DFT results

According to GGA-PBE, trigonal CaZn$_{2}$As$_{2}$ [P-3m1] has a hole effective mass (harmonic mean over directions) of 0.150 m_0.

At the GGA-PBE level, CuAu-ordered Ga$_{0.5}$Al$_{0.5}$N [P-4m2] shows a hole effective mass (harmonic mean over directions) of 0.519 m_0.

At the GFN1-xTB (tight binding) level, C [Fd-3m] (+1.6% uniaxial strain along [001], other dimensions held) shows a hole effective mass (harmonic mean over directions) of 0.425 m_0, a strain energy of 4.669 meV/atom and an applied uniaxial stress (σ > 0 for tension) of 16.69 GPa. In experiments on C (diamond, Fd-3m), the hole mass is 1.1 m_e (single crystal, effective mass from Hall data, natural p-type, Hall measurements).

At the GGA-PBE level, rhombohedral MgGeN$_{2}$ [R-3m] (+3% isotropic strain within the (0001) plane) shows a hole effective mass (harmonic mean over directions) of 0.524 m_0.

According to GGA-PBEsol, tetragonal InAl$_{2}$As$_{2}$Sb [I-4m2] (lattice parameters set to InAl$_{2}$P$_{2}$Sb values) has a hole effective mass (harmonic mean over directions) of 0.170 m_0.

According to AM05, sphalerite ZnSe (P = 1 GPa) has a hole effective mass (harmonic mean over directions) of 0.234 m_0. In experiments on ZnSe (zincblende, F-43m) at ambient pressure, the hole mass is 0.6 m_e (300 K).

According to WC, cubic BAs has a hole effective mass (harmonic mean over directions) of 0.232 m_0.

At the GGA-PBEsol level, tetragonal MgZn$_{2}$O$_{3}$ [I-4m2] (ε_[001] = +3%, uniaxial) shows a hole effective mass (harmonic mean over directions) of 0.682 m_0, an arithmetic mean of the Voigt and Reuss shear moduli of 40.84 GPa, a Young's modulus (Voigt–Reuss–Hill average) of 111.3 GPa, a C$_{11}$ of 212.2 GPa and a C$_{12}$ of 68.50 GPa.

At the LDA level, trigonal YScInN$_{3}$ [P3m1] (remark: doubtful) shows a hole effective mass (harmonic mean over directions) of 0.414 m_0.

According to GGA-PBE, antifluorite Rb$_{2}$S (remark: doubtful) has a hole effective mass (harmonic mean over directions) of 2.727 m_0.

At the GFN1-xTB (tight binding) level, trigonal ordered Ge$_{0.25}$Si$_{0.75}$ [P3m1] (+0.8% isotropic strain within the (0001) plane) shows a hole effective mass (harmonic mean over directions) of 0.315 m_0, a strain energy of 1.530 meV/atom and a mean biaxial stress (tension positive) of 1.355 GPa.

According to PBE+rVV10L+U, rhombohedral CdGeN$_{2}$ [R-3m] has a hole effective mass (harmonic mean over directions) of 0.602 m_0.

At the LDA level, tetragonal InGa$_{2}$AlP$_{4}$ [P-4m2] shows a hole effective mass (harmonic mean over directions) of 0.224 m_0.

According to GLLB-SC, rhombohedral GeC [R-3m] (ε_[0001] = +1.2%, uniaxial) has a hole effective mass (harmonic mean over directions) of 0.300 m_0.

At the LDA level, rhombohedral NaNCO [R3m] shows a hole effective mass (harmonic mean over directions) of 2.056 m_0.

According to GGA-PBEsol, zinc-blende CdTe has a hole effective mass (harmonic mean over directions) of 0.136 m_0. As measured, it has a hole mass of 0.63 m_e (zincblende, 300 K).

According to GGA-PBEsol, cristobalite-like BPO$_{4}$ (+0.5% isotropic strain within the (001) plane) (remark: doubtful) has a hole effective mass (harmonic mean over directions) of 3.662 m_0.

At the r2SCAN+rVV10 level, alpha-B (-1% isotropic strain within the (0001) plane) shows a hole effective mass (harmonic mean over directions) of 0.261 m_0, a strain energy of 2.779 meV/atom and a mean biaxial stress (tension positive) of -6.051 GPa. Measurements on unstrained B (β-rhombohedral, R-3m) find a hole mass of 1.8 m_e.

At the RPBE level, zinc-blende BN (-1% isotropic strain within the (111) plane) shows a hole effective mass (harmonic mean over directions) of 0.537 m_0.

At the LAK level, NaO3Br [R3m] shows a hole effective mass (harmonic mean over directions) of 0.979 m_0.

According to AM05, cubic ScCl$_{3}$ [Pm-3m] (remark: doubtful) has a hole effective mass (harmonic mean over directions) of 1.633 m_0.

At the GGA-PBEsol level, stishovite (SiO2) [P42/mnm] shows a hole effective mass (harmonic mean over directions) of 1.229 m_0, an arithmetic mean of the Voigt and Reuss shear moduli of 209.8 GPa, a Young's modulus (Voigt–Reuss–Hill average) of 508.0 GPa, a C$_{11}$ of 420.1 GPa and a C$_{12}$ of 196.9 GPa. Experiment gives it a shear modulus of 220 GPa (stishovite, 298 K, Voigt-Reuss-Hill average), a Young's modulus of 536.2 GPa (stishovite), a C11 of 453 GPa (stishovite (rutile structure), 298 K) and a C12 of 211 GPa (stishovite (rutile structure), 298 K).

According to r²SCAN, zinc-blende AlAs [F-43m] (at 1 GPa) has a hole effective mass (harmonic mean over directions) of 0.270 m_0.

According to PBE+D3(BJ), CaF2 [Fm-3m] (at 4 GPa) has a hole effective mass (harmonic mean over directions) of 1.891 m_0.